First-principles data

formula; symmetry; measured; method; ΔHf [eV per atom]
CuMnO₂ (copper manganese oxide); C2/m; -; revPBE+D3; -1.07
Cu3PS4; Pmn21; -; r2SCAN; -0.37
cubic CaTiO₃; Pm3̄m; CaTiO3 (β): formation enthalpy -1660.6 kJ/mol (298 K); BEEF-vdW; -3.12
beta-Ga2O3; C2/m; formation enthalpy -1089.1 kJ/mol (β, monoclinic); HSE06; -1.94
matlockite-type BiOBr; -; formation enthalpy -297 kJ/mol; vdW-DF3-opt2; -1.24
IrSe2; Pnma; -; PBEsol; -0.36
malayaite (CaSnSiO₅); -; -; r²SCAN+D4; -2.80
BeAl₆O₁₀ (beryllium aluminum oxide); P2₁/c; BeAl6O10 (phase not stated): formation enthalpy -1342.6 kcal/mol (298 K); PBE; -2.96